Simulation summary

r2SCAN+rVV10 gives a Ta atom (bonded to 5 F, and to Ir of the surface) of intact adsorbed TaF5 on adsorbate-free Ir (111) facet (coverage = 0.98/nm2) a shortest bond length Ta-F of 1.86 Å, a longest bond length Ta-F of 2.01 Å, a bond length Ta-Ir (to the surface) of 2.72 Å and a height above the adsorbate-free surface's top heavy atom of 2.7 Å.